Computed values

Calculations on Si-substituted Pca2₁ Hf₀.₅Zr₀.₅O₂, 6.25% of cation sites ((111) film at -2% biaxial strain, one quasi-random Hf15Zr15Si2O64 cell, uniform polarization reversal with the polar and spacer layers swapping roles) with DFT (LDA) (remark: the same calculation in r2SCAN+rVV10 missed its lab check; real films switch at far lower fields) yield an E_c,int from the path's maximum slope, forward direction of 9.9 MV/cm and an intrinsic E_c from the steepest slope of the path (backward) of 8.4 MV/cm.

With HSE06 on r2SCAN+rVV10 geometries, we obtain for gadolinium-doped zinc blende Al₀.₇₅Sc₀.₂₅N, 8.33 at.% on the cation sublattice (stress-free, one quasi-random Al32Sc12Gd4N48 cell) (remark: this method missed its lab check; 4f levels left out) a calculated band gap (counting any defect levels) of 3.77 eV.